1. a free-standing (001) film of 6 cation layers cut from polar orthorhombic (Pca21) ZrO2, polar axis c, with 2 × (O added as a peroxide) on each face per 27 Å² cell, faces named by its polarization as cut: one-shot HSE06 on r2SCAN+rVV10 orbitals and geometries (remark: not checked against measurements; the film left that phase as it relaxed, and what it became depends on the search; the k-mesh can miss a band edge) ionisation energy (polarization's positive face) 8.52 eV, ionisation energy (polarization's negative face) 8.53 eV, electron affinity (polarization's positive face) 3.91 eV, electron affinity (polarization's negative face) 3.91 eV, calculated band gap (counting any surface states) 4.61 eV
2. Ni2Al3 (space group P-3m1), (01-11) surface, outer planes as cut: Ni/Al/Al/Ni at depths of 0.0/0.4/1.4/1.8 Å, axes: 4.0 × 4.0 × 4.9 Å: rev-vdW-DF2 (remark: not checked against measurements) work function 4.77 eV